Simulation summary

r2SCAN meta-GGA predicts that PaPtP (space group P63/mmc) has a formation energy per atom of -1.21 eV atom⁻¹.
r2SCAN meta-GGA predicts that Sr$_2$ScVO$_6$ (space group R32, No. 155) has a formation energy per atom of -3.22 eV atom⁻¹.
r2SCAN+rVV10 gives RbNaAl$_2$Se$_4$ (space group I422, No. 97) a formation energy per atom of -1.23 eV atom⁻¹.
r2SCAN meta-GGA predicts that Li$_5$AlSe (space group P4/mmm, No. 123) has a formation energy per atom of -0.61 eV atom⁻¹.
HSE06+D3 predicts that CaAl$_2$Se$_4$ (space group R$\bar{3}$m, No. 166) has a formation energy per atom of -1.27 eV atom⁻¹.
r2SCAN meta-GGA gives Ca2NiH6 (space group Fm-3m) a formation energy per atom of -0.52 eV atom⁻¹.
r2SCAN meta-GGA predicts that HfIr$_2$Zn (space group Fm$\bar{3}$m, No. 225) has a formation energy per atom of -0.80 eV atom⁻¹.
r2SCAN meta-GGA predicts that LuFeCuGe$_2$ (space group I$\bar{4}$m2, No. 119) has a formation energy per atom of -0.40 eV atom⁻¹.